Computed values

r2SCAN+rVV10 gives the reaction Zn(CH3)2(g) → ZnCH3* + CH3* (dissociative adsorption; ZnCH3 goes to the As atom and CH3 to the Ga atom) at two top atoms that surface each other across a trough (bare Ga and bare As) on GaAs(110) clean surface (1.35 nm² cell) a formed Zn-As bond length in the final state (FS) of 2.37 Å and a formed C-Ga bond length in the final state (FS) of 2.00 Å.